Computed values

* NbAsP [C2/m], neutral P-on-As antisite, 36-atom cell: DFT (PBEsol) mean density of states in a window of roughly ±0.4 eV centred on E_F 0.171 states/eV per atom
* cobalt nickel silicide (Co3Ni2Si10) [Immm, no. 71]: DFT (PBE) mean density of states in a window of roughly ±0.4 eV centred on E_F 0.223 states/eV per atom
* tungsten titanium germanide (WTiGe2) [Pmm2, no. 25]: DFT (PBEsol) mean density of states in a window of roughly ±0.4 eV centred on E_F 0.468 states/eV per atom
* tantalum niobium sulfide (TaNbS4) [P-6m2, no. 187], P on the S site (next to 3 Ta), 1 out of 16: r2SCAN+rVV10 (remark: doubtful) mean density of states in a window of roughly ±0.4 eV centred on E_F 0.623 states/eV per atom
* Ti2CN [R-3m], neutral C-on-N antisite, 28-atom cell: DFT (PBE) mean density of states in a window of roughly ±0.4 eV centred on E_F 0.303 states/eV per atom
* scandium iridium silicide (Sc4Ir7Si6) [Im-3m, no. 229], Sb on the Si site, 1 out of 12: DFT (PBEsol) mean density of states in a window of roughly ±0.4 eV centred on E_F 0.381 states/eV per atom
* tantalum molybdenum sulfide (TaMoS4) [P-6m2, no. 187], neutral Mo on the Ta site, 24 atoms/cell: optB86b-vdW mean density of states in a window of roughly ±0.4 eV centred on E_F 0.283 states/eV per atom
* Pt5S4Se6 [P1], neutral Pt vacancy (site 1 of 5), 30-atom cell: MS2 (remark: doubtful) mean density of states in a window of roughly ±0.4 eV centred on E_F 0.246 states/eV per atom
* Ca3VCAs2 [P-6m2, no. 187]: PW91 mean density of states in a window of roughly ±0.4 eV centred on E_F 0.651 states/eV per atom, degree of spin polarisation around E_F 16.67 %, largest local magnetic moment (spin contribution) 1.825 Bohr magnetons
* lanthanum iridium silicide (LaIrSi3) [I4mm, no. 107], neutral Si monovacancy (5-fold site), 25 atoms/cell: DFT (r2SCAN) mean density of states in a window of roughly ±0.4 eV centred on E_F 0.302 states/eV per atom
* titanium tantalum aluminum carbide (Ti3Ta3Al2C4) [P3m1, no. 156]: SCAN mean density of states in a window of roughly ±0.4 eV centred on E_F 0.302 states/eV per atom
* tantalum molybdenum sulfide (TaMo3S8) [Imm2, no. 44]: GFN1-xTB (tight binding) mean density of states in a window of roughly ±0.4 eV centred on E_F 0.295 states/eV per atom, arithmetic mean of the Voigt and Reuss shear moduli 25.55 GPa, VRH-averaged elastic modulus E 66.53 GPa
* molybdenum tungsten boride (MoWB8) [P-1, no. 2]: PW91 mean density of states in a window of roughly ±0.4 eV centred on E_F 0.102 states/eV per atom
* TaSi4C5 [P3m1, no. 156], neutral Si monovacancy (site 2 of 4), 40 atoms/cell: DFT (PBEsol) mean density of states in a window of roughly ±0.4 eV centred on E_F 0.237 states/eV per atom
* In2NAs [R3m], neutral In-on-As antisite, 28-atom cell: DFT (PBE) mean density of states in a window of roughly ±0.4 eV centred on E_F 0.172 states/eV per atom
* Ti2SiGe [C2/m], In substituting for Si, 25% In: rSCAN mean density of states in a window of roughly ±0.4 eV centred on E_F 0.596 states/eV per atom